compound  space group  system  theory  result
TiClI3  P63mc  at 3 GPa  HSE06+D3  calculated band gap 2.39 eV
CuInSb  P4/nmm, no. 129  -  MACE-MPA-0 (machine-learned potential)  B$_0$ 55 GPa
Cu$_2$VS$_4$  P$\bar{4}$2m, no. 111  biaxially strained by +0.8% in the (001) plane  HSE06+D3(BJ)  atomic volume 19.5 A^3/atom
Rb$_3$BrI$_2$  P$\bar{3}$m1, no. 164  -  BLYP  atomic volume 51.6 A^3/atom